Simulation summary

copper aluminum gallium oxide Cu2AlGaO4 (P-3m1, trigonal), -3% (0001) biaxial strain by MACE-MPA-0 (machine-learned potential) → volume 10.3 Å³ per atom
cubic BaF2 (Fm-3m) by HSE06@PBE → calculated smallest direct gap 8.991 eV [expt.: smallest direct gap 11.0 eV (fluorite, single crystal, Γ15-Γ1 interband transition, above exciton peak, reflection spectra)]
BaSb2Te4, sheet by PBE0@PBE → ionization potential 5.99 eV
tantalum tungsten carbide Ta3WC2 (P-3m1, trigonal), P-3m1 atomic arrangement with 25% mixed pairs by r2SCAN → formation energy -0.55 eV per atom